Simulation summary

When a complex of Al at the Hf position and Ta at the Hf position in baddeleyite-type HfO₂ (charge -1, spin 1/2, about C1 symmetry, nucleus: Hf with 7 O at 2.04 to 2.27 Å, 3.45 Å from the atom with the most spin) is calculated with r2SCAN on HSE06 geometries (remark: hardly checked against measurements for such a metal; the isotropic part lacks core polarization), the ¹⁷⁷Hf Fermi contact hyperfine interaction is 6.77 MHz and the dipolar ¹⁷⁷Hf hyperfine coupling constant T (A∥ = a_iso + 2T) is 0.36 MHz.